{"formula": "FeCo3B4", "sg": "Pm", "xc": "r2SCAN", "density of states within about 0.4 eV of the Fermi energy [states/eV per atom]": 0.447, "spin polarization ratio near the Fermi energy [%]": -24.51, "maximum local spin moment [μ_B]": 1.669}
{"formula": "Ta2RuNiSi2", "sg": "R3m", "xc": "optB86b-vdW", "remark": "doubtful: it includes the strain energy of another functional's geometry", "formation enthalpy [eV/atom]": -0.42}
{"formula": "Al2PAs", "sg": "C222", "case": "Sb substituting for As (site 2 of 2), sublattice concentration 1/18", "xc": "HSE06", "calculated largest gap near EF [eV]": 2.058, "calculated electronic gap between occupied and empty levels [eV]": 2.058}
{"formula": "Ni8Co4Fe(001)", "sg": "C2/m", "case": "t_film = 10.1 Å", "xc": "PBEsol+SOC", "calculated electronic band gap [eV]": 0.00}
{"formula": "Cr2CoSe4(001)", "sg": "C2/m", "case": "t_film = 5.4 Å", "xc": "PBEsol", "remark": "doubtful: the cells may differ in a second way, such as a distortion that only some of them made, so their differences needn't come from the stated change", "magnetic moment per atom [μB per atom]": 0.23}
{"formula": "Hg2CdS3", "sg": "C2", "case": "neutral Cu interstitial, 24-atom cell, chemical potentials of the pure elements", "xc": "rVV10", "defect formation energy [eV]": 1.14}
{"formula": "Hg2CdSeTe2", "sg": "C2", "xc": "r2SCAN", "calculated electronic band gap [eV]": 1.43}
{"formula": "PbCaSr2S4", "sg": "P2/m", "case": "neutral antisite Ca on the Sr sublattice (site 1 of 2), 32 atoms per supercell", "xc": "HSE06", "calculated largest gap near EF [eV]": 3.141, "calculated electronic gap between occupied and empty levels [eV]": 3.141}
{"formula": "Mg17Ba2", "sg": "R-3m", "case": "Sr substituting for Ba, sublattice concentration 1/4", "xc": "PBEsol", "density of states within about 0.4 eV of the Fermi energy [states/eV per atom]": 0.514}
{"formula": "Pt2BiTe3", "sg": "P-3m1", "case": "neutral Te vacancy, 36-atom cell, from the pure elements", "xc": "r2SCAN", "defect formation energy [eV]": 1.86}
{"formula": "monoclinic tungsten trioxide", "sg": "P21/c", "case": "Pb substituting for W (site 2 of 2), sublattice concentration 1/8", "xc": "BEEF-vdW", "remark": "doubtful: it includes the strain energy of another functional's geometry", "ΔE_sub [eV]": 9.22}
{"formula": "Ni2Co3Ir(11-20)", "sg": "P3m1", "case": "t_film = 7.7 Å", "xc": "r2SCAN", "density of states within about 0.2 eV of the Fermi energy [states/eV per atom]": 0.828, "spin polarization ratio near the Fermi energy [%]": -59.45, "maximum local spin moment [μ_B]": 2.168}